DFT results

We ran PBEsol on LaAl4ScO9 [Cm] and found that its volume is 11 Å³ per atom.
When cubic Cs₂NaNF₆ [Fm-3m] (9 GPa) is calculated with HSE06, the electron effective mass is 1.37 electron masses.